With DFT (PBE), we obtain for tetragonal SiTa (I-4m2, #119) an average DOS within approximately ±0.2 eV of the Fermi level of 0.531 states/eV per atom.